Calculated properties

Within PET-MAD-S 1.6+D3(BJ) (machine-learned potential), ordered GaSb0.625As0.375 (No. 119) is found to have an energy relative to the composition-weighted average of GaAs and GaSb in their F-43m forms of 25.16 meV atom⁻¹.